Computed values

K2NaAlBi2 (Ibam, orthorhombic)
functional: r²SCAN+rVV10
atomic volume: 33.6 Å^3/atom

CoBe3 (P3m1, trigonal)
functional: r²SCAN
density ρ: 4.38 g/cm^3
energy relative to competing phases: 43 meV/atom
cohesive energy per atom: 4.21 eV atom⁻¹
total density of states (TDOS) at E_F: 0.38 per eV per atom

LiAl2NbO6 (R3, rhombohedral)
functional: r²SCANh
calculated minimum direct energy gap: 5.16 eV
density ρ: 4.41 g/cm^3
energy relative to competing phases: 70 meV/atom

NaHfON (P3m1, trigonal)
functional: r²SCAN
atomic volume: 12.7 Å^3/atom

VCO3 (R-3c, rhombohedral)
functional: r²SCAN
atomic volume: 9.7 Å^3/atom

wurtsalt ZnZrN2 (P3m1)
functional: r²SCAN
density ρ: 6.23 g/cm^3
energy relative to competing phases: -57 meV/atom
cohesive energy per atom: 5.30 eV atom⁻¹

HfFe5 (R-3m, rhombohedral)
functional: r²SCAN
magnetic moment per atom: 1.97 Bohr magnetons per atom

K2Na2OCl2 (I4/mmm, tetragonal)
functional: r²SCAN
magnetic moment per atom: 0.00 Bohr magnetons per atom